DFT results

- CaCoGe2Ni(100) in I-4m2, slab thickness = 5.9 Å: r²SCAN (remark: doubtful) density of states within about 0.2 eV of the Fermi level 0.380 states/eV per atom, spin polarisation near the Fermi level -5.94 %, largest spin moment on one atom 1.301 μB
- MgNiP in P4/nmm, (100) surface, 7.5 Å film: HSE density of states within about 0.2 eV of the Fermi level 0.372 states/eV per atom
- Ni3Ta, thin (0001)-oriented layer, ~13 Å thick, outermost Ni replaced by Co: GGA-PBEsol density of states within about 0.2 eV of the Fermi level 0.838 states/eV per atom, spin polarisation near the Fermi level -35.88 %, largest spin moment on one atom 0.304 μB
- Mg2PtSn in P4/mmm, (110) surface, 4.4 Å film: DFT-LDA (remark: doubtful) density of states within about 0.2 eV of the Fermi level 0.323 states/eV per atom
- IrNiSn4(101) in P4/mmm, slab thickness = 14.5 Å: HSE density of states within about 0.2 eV of the Fermi level 0.256 states/eV per atom
- HfIrSn in F-43m: r2SCAN+SOC density of states within about 0.2 eV of the Fermi level 1.168 states/eV per atom, mean Fermi velocity 2.655 10⁵ m/s
- AlMg2Pd in P6_3/mmc: vdW-DF-C09 density of states within about 0.2 eV of the Fermi level 0.320 states/eV per atom
- Sr4ZnIn, (110) film, about 8 Å thick: optB88-vdW density of states within about 0.2 eV of the Fermi level 0.868 states/eV per atom